Calculated properties

SrAlSi (P$\bar{6}$m2, hexagonal) by AM05 => N(E) within ~0.2 eV of E$_F$ 0.412 states/eV per atom, average Fermi velocity 5.815 10⁵ m/s
SbNbS$_4$ (Cmmm, orthorhombic) by DFT-LDA => N(E) within ~0.2 eV of E$_F$ 0.305 states/eV per atom